Simulation summary

Within r2SCAN meta-GGA, the (010) face of GeNiSb (P2₁/c, No. 14) (ISPIN = 1) is found to have a surface energy of 0.89 J m⁻².

The (100) surface of Mg15RuSi16O48 (Cm) was studied in r2SCAN meta-GGA, where its surface energy equals 1.07 J m⁻².